First-principles data

crystal, space group, theory, remark, highest Γ-point phonon frequency [1/cm]
Cd2HfZrO6, P4/mmm, DFT (PBE), without LO-TO splitting, 776
HfSi5C6, P3m1, GFN1-xTB (tight binding), without LO-TO splitting, 859